First-principles data

Q: What does r²SCAN give for Ca10(O2)(PO4)6 in P-3 (at 300 K)?
A: The median phonon mean free path for heat conduction is 9.6 nm, the v_median of heat-carrying phonons is 3.3 km s⁻¹ and the median lifetime of heat-carrying phonons is 2.3 ps.

Q: What does r²SCAN give for CaAl2Sb2O7 in R32 (at 600 K)?
A: The median phonon mean free path for heat conduction is 14 nm, the v_median of heat-carrying phonons is 2.7 km s⁻¹ and the median lifetime of heat-carrying phonons is 5.4 ps.

Task: estimate the r²SCAN result for CaScAlSiO6 in C2 (at 300 K).
Answer: median phonon mean free path for heat conduction 30 nm, v_median of heat-carrying phonons 3.9 km s⁻¹ and median lifetime of heat-carrying phonons 6.1 ps

Q: What does r2SCAN+rVV10 give for MgPTe3 in C2/m (at 600 K)?
A: The median phonon mean free path for heat conduction is 19 nm, the v_median of heat-carrying phonons is 1.9 km s⁻¹ and the median lifetime of heat-carrying phonons is 8.8 ps.